DFT results

Within r2SCAN+rVV10, Pnma CaSnO3(010) on F-43m InP(110) is found to have a work of separation W_sep of 1.12 J/m^2, a closest atomic contact across the interface of 1.63 Å and an interface dipole of -0.201 eV.

Within r2SCAN+rVV10, the perovskite yttrium scandate (110)/rhombohedral MgB₉N(0001) interface is found to have a work of separation W_sep of 2.06 J/m^2, a closest atomic contact across the interface of 1.42 Å and an interface dipole of -1.63 eV.

Within r2SCAN+rVV10, the orthorhombic titanium digermanide (010)/hexagonal titanium(0001) interface is found to have a work of separation W_sep of 3.89 J/m^2, a closest atomic contact across the interface of 2.55 Å and a work function of TiGe₂ minus that of Ti of -0.0277 eV.

the cubic LaNi₂(110)/trigonal Mg₃Nb₆O₁₁(11-20) interface was studied in r2SCAN+rVV10 (remark: this method failed a lab check: work of separation), where its work of separation W_sep equals 2.81 J/m^2.